We ran r²SCAN on r²SCAN+rVV10 geometries on intact adsorbed GaEt3 on clean Ru(0001) (coverage 0.99 per nm²) (remark: at best metastable, as a reacted form is lower) and found that its work function after adsorption is 4.03 eV.
We ran r²SCAN on r²SCAN+rVV10 geometries on intact adsorbed Mo(CO)6 on Mo(110) with half a monolayer of O adsorbed at three-fold hollows in a (2×1) pattern (coverage 0.89 per nm²) (remark: at best metastable, as a reacted form is lower) and found that its work function after adsorption is 5.23 eV.